Compound  Space group  System  Functional  Result
KInO2  R-3m  -  DFT-r2SCAN  modulus of elasticity in shear 54 GPa; Young's modulus 139 GPa
Se11S  C2  -  r2SCAN+rVV10  magnetization M 0.00 μB per atom
quartz-type BPO₄  P3₁21, trigonal  -  DD-r2SCANH  theoretical band gap 11.81 eV
CsRbBiSb  P2₁2₁2₁, orthorhombic  temperature: 300  Boltzmann equation in r2SCAN+rVV10  r²SCAN+rVV10 κ_l,avg at T = 300 K 0.27 W/m·K; minimum over directions of the lattice thermal conductivity κ_l at 300 K from r2SCAN Boltzmann transport 0.21 W/m·K; anisotropy factor κ_lat(max)/κ_lat(min) at T = 300 K from the BTE with the r2SCAN meta-GGA 1.72; r2SCAN BTE mode-averaged phonon linewidth normalized by frequency at 300 K 4.40 %; fraction of the phonon thermal conductivity carried by interband tunneling at 300 K (r2SCAN BTE) 28.00 %
TaReO₆  P1, triclinic  -  r2SCAN+rVV10  maximum zone-center phonon frequency without the nonanalytic correction 1044 1/cm; position of the strongest Raman peak between 120 and 400 cm⁻¹ 182 1/cm; differential Raman cross-section per unit volume of the most intense peak between 120 and 400 cm⁻¹ 442.3 10⁻⁹ per cm and steradian; integrated intensity of the strongest Raman peak between 120 and 400 cm⁻¹ relative to the whole spectrum 15 %; combined scattering efficiency of all Raman peaks from 120 to 400 cm⁻¹ (longitudinal optical phonons omitted) 1313.1 10⁻⁹ per cm and steradian
Ir₃Si₂  R3̄c, rhombohedral  -  DFT-r2SCAN  ΔH_f -0.45 eV/atom
DyCoO₃  R3̄c, rhombohedral  -  r2SCAN, harmonic  min ω_opt(Γ) (r2SCAN, < 0 if imaginary) 60 1/cm; largest vibrational wavenumber at the Brillouin-zone centre (r2SCAN, LO shift omitted) 713 1/cm; lowest r2SCAN vibrational frequency among modes that double the unit cell (negative for an imaginary mode) 44 1/cm; largest imaginary phonon frequency (r2SCAN, given as negative, 0 if none) -17 1/cm; ω_max (r2SCAN) 715 1/cm
Hf₂GeN₄  Fd3̄m, cubic  -  DFT-r2SCAN  volumetric mass density 9.48 g/cm^3; energy relative to the most stable decomposition products 123 meV/atom; E_coh 6.29 eV/atom; DOS(E_F) 0.08 per eV per atom
Fe₇Co  Im3̄m, cubic  -  DFT-r2SCAN  largest site-resolved magnetic moment 2.82 μB; magnetization 2.55 T; absolute spin polarisation at the Fermi level 64 %; energy of the lowest non-ferromagnetic order relative to the ferromagnetic state 181 meV per magnetic atom
Cs₃KRe₂N₆  C2/m, monoclinic  -  DD-r2SCANH with spin-orbit coupling  bandgap difference (lowest direct − fundamental, DD-r2SCANH) 0.07 eV
InSiAsO₆  P312, trigonal  temperature: 500  DFT-r2SCAN  κ_L along c at 500 K (r2SCAN-BTE) 9.56 W/m·K
MgRhIn₂  Fm3̄m, cubic  -  DFT-r2SCAN  theoretical band gap 0.00 eV